{"formula": "α-Si3N4", "case": "point defect B_Si, Wyckoff position 6c, coordinated by 4 N at an average distance of 1.73 Å", "xc": "r²SCAN", "remark": "this charge state isn't settled", "distance from the B atom to its nearest neighbour, N (charge +1) [Å]": 1.59, "displacement of the B atom from the lattice site (charge +1) [Å]": 0.04}
{"formula": "YAl3N4", "sg": "#8", "case": "point defect B_Y, alloy with ordered site occupancies", "xc": "HSE06", "distance from the B atom to its nearest neighbour, N (charge +2) [Å]": 1.58, "displacement of the B atom from the lattice site (charge +2) [Å]": 0.35, "distance from the B atom to its nearest neighbour, N (charge 0) [Å]": 1.50, "displacement of the B atom from the lattice site (charge 0) [Å]": 0.55}